Simulation summary

At the r2SCAN+rVV10//rev-vdW-DF2 level, CHOH adsorbed on Mo(110) precovered with 7.1 CO per nm² (1.12 nm² cell) (remark: the same calculation in rev-vdW-DF2 missed its lab check on clean surfaces; an adsorbed state may be short-lived) shows a change in E_ads with respect to the pristine surface (positive = less strongly bound) of 0.09 eV. According to optB88-vdW//rev-vdW-DF2, AlH3(N(CH3)3) adsorbed on Al/Sc-terminated Al3Sc(111) precovered with 2.5 (MeCp) per nm² (periodic surface cell of 2.03 square nanometres) (remark: the same calculation in rev-vdW-DF2 missed its lab check on clean surfaces; the surface itself rearranges; the layer rearranges into a higher form than its reference, and a lower one may exist; it may split as it lands; an adsorbed state may be short-lived; may include a further rebuilding of the surface; the clean surface's cell may differ in width; it binds differently on the clean surface) has a change in E_ads with respect to the pristine surface (positive = less strongly bound) of 0.51 eV. At the rev-vdW-DF2 level, Al(CH3)2Cl adsorbed on Al-terminated θ-CuAl2(001) precovered with 6.8 I per nm² (1.46 nm² cell) (remark: this method missed its lab check on clean surfaces; it binds differently on the clean surface) shows a change in E_ads with respect to the pristine surface (positive = less strongly bound) of 0.75 eV. At the optB88-vdW//rev-vdW-DF2 level, PtCl2(CO)2 adsorbed on Si-terminated PtSi(011) (axes b < a < c) precovered with 5.7 Cl per nm² (1.58 nm² cell) (remark: the same calculation in rev-vdW-DF2 missed its lab check on clean surfaces; a pose with a barely broken bond is lower; an adsorbed state may be short-lived; it may split as it lands; the clean surface was searched harder than the layer; it binds differently on the clean surface) shows a change in E_ads with respect to the pristine surface (positive = less strongly bound) of 1.23 eV. According to optB88-vdW//rev-vdW-DF2, NH2 on MeCp-covered Rh(111) (MeCp coverage 1.9 nm⁻²) (periodic surface cell of 1.57 square nanometres) (remark: the same calculation in rev-vdW-DF2 missed its lab check on clean surfaces; the clean surface's cell may differ in width) has a change in E_ads with respect to the pristine surface (positive = less strongly bound) of 0.15 eV. At the r2SCAN+rVV10//rev-vdW-DF2 level, TiCpCl3 adsorbed on Al-terminated Al3Ti(110) precovered with 5.0 C2H5 per nm² (1.4 nm² cell) (remark: the same calculation in rev-vdW-DF2 missed its lab check on clean surfaces; may include the slab's own magnetism; it binds differently on the clean surface) shows a change in E_ads with respect to the pristine surface (positive = less strongly bound) of 0.62 eV. At the r2SCAN+rVV10//rev-vdW-DF2 level, IrF6 on O-precovered Ir(211) (7.3 O/nm²) (periodic surface cell of 1.09 square nanometres) (remark: the same calculation in rev-vdW-DF2 missed its lab check on clean surfaces; the layer rearranges into a higher form than its reference, and a lower one may exist; an adsorbed state may be short-lived; it binds differently on the clean surface) shows a change in E_ads with respect to the pristine surface (positive = less strongly bound) of 1.14 eV. At the rev-vdW-DF2 level, AlCl3* on acac-precovered Al-terminated RuAl(100) (2.5 acac per nm²) (1.61 nm² cell, acac: acetylacetonate) (remark: this method missed its lab check on clean surfaces; the clean surface's cell may differ in width; it binds differently on the clean surface) shows a change in E_ads with respect to the pristine surface (positive = less strongly bound) of -0.22 eV. According to optB88-vdW//rev-vdW-DF2, Al(CH3)2Cl adsorbed on Al-terminated γ-TiAl(110) precovered with 6.6 I per nm² (1.37 nm² cell) (remark: the same calculation in rev-vdW-DF2 missed its lab check on clean surfaces; the surface itself rearranges; the layer rearranges into a higher form than its reference, and a lower one may exist; an adsorbed state may be short-lived; may include a further rebuilding of the surface; it binds differently on the clean surface) has a change in E_ads with respect to the pristine surface (positive = less strongly bound) of 0.30 eV. At the RPBE//rev-vdW-DF2 level, Si3H8 on the Si-terminated RhSi(011) surface (MnP type, axes b < a < c) with a precoverage of 7.6 Cl per nm² (periodic surface cell of 1.58 square nanometres) (remark: the same calculation in rev-vdW-DF2 missed its lab check on clean surfaces; an adsorbed state may be short-lived; it may split as it lands; it binds differently on the clean surface) shows a change in E_ads with respect to the pristine surface (positive = less strongly bound) of 0.03 eV. At the optB88-vdW//rev-vdW-DF2 level, a SiH4 adsorbate on Si-terminated Mo3Si(110) bearing 6.7 I atoms nm⁻² (periodic surface cell of 1.35 square nanometres) (remark: the same calculation in rev-vdW-DF2 missed its lab check on clean surfaces; an adsorbed state may be short-lived; it binds differently on the clean surface) shows a change in E_ads with respect to the pristine surface (positive = less strongly bound) of 1.01 eV. At the RPBE//rev-vdW-DF2 level, Ni(CH2CHCH2)2 adsorbed on Ni-terminated δ-Ni2Si(100) (axes b < a < c) precovered with 4.8 I per nm² (periodic surface cell of 1.05 square nanometres) (remark: the same calculation in rev-vdW-DF2 missed its lab check on clean surfaces; close to its periodic image, so may depend on the cell's size; it binds differently on the clean surface) shows a change in E_ads with respect to the pristine surface (positive = less strongly bound) of 2.59 eV. According to RPBE//rev-vdW-DF2, SiCl4 on tetragonal MoSi2(112), Si-terminated, precovered with (CH3)3CN (2.4 nm⁻²) (periodic surface cell of 1.65 square nanometres) (remark: the same calculation in rev-vdW-DF2 missed its lab check on clean surfaces; the clean surface's cell may differ in width) has a change in E_ads with respect to the pristine surface (positive = less strongly bound) of 0.09 eV. At the r2SCAN+rVV10//rev-vdW-DF2 level, Al(C2H5)3 adsorbed on the N(CH3)2-precovered Al-terminated Al3Ta(110) surface (2.9 N(CH3)2/nm²) (periodic surface cell of 1.4 square nanometres) (remark: the same calculation in rev-vdW-DF2 missed its lab check on clean surfaces; it may split as it lands; an adsorbed state may be short-lived; it binds differently on the clean surface) shows a change in E_ads with respect to the pristine surface (positive = less strongly bound) of 0.95 eV. According to optB88-vdW//rev-vdW-DF2, a TaI5 adsorbate on Si-terminated TaSi2(10-12) bearing 7.9 Cl atoms nm⁻² (periodic surface cell of 1.53 square nanometres) (remark: the same calculation in rev-vdW-DF2 missed its lab check on clean surfaces; the surface itself rearranges; the layer rearranges into a lower form than its reference; an adsorbed state may be short-lived; may include a further rebuilding of the surface; the clean surface was searched harder than the layer; it binds differently on the clean surface) has a change in E_ads with respect to the pristine surface (positive = less strongly bound) of 1.81 eV. At the RPBE//rev-vdW-DF2 level, CH3CHI(ads) on Ru(0001) at a preadsorbed dmpd coverage of 1.3 nm⁻² (1.59 nm² cell, dmpd: 2,4-dimethylpentadienyl) (remark: the same calculation in rev-vdW-DF2 missed its lab check on clean surfaces; the clean surface's cell may differ in width) shows a change in E_ads with respect to the pristine surface (positive = less strongly bound) of -1.31 eV.